At the DD-PBE0 on HSE06 geometries level, a Mg-on-Si substitution in 4H-silicon carbide (4H polytype, charge 0, spin 1, on the quasi-cubic site of Si, about Cs symmetry, nucleus: C with 4 Si at 1.88 to 1.90 Å, 5.47 Å from the atom with the most spin, mean of 2 alike) shows an isotropic ¹³C hyperfine coupling a of 3.83 MHz, an axial ¹³C hyperfine coupling b (A∥ = a + 2b) of 4.55 MHz and a net spin on the atom (in its Voronoi cell) of 0.081 electrons.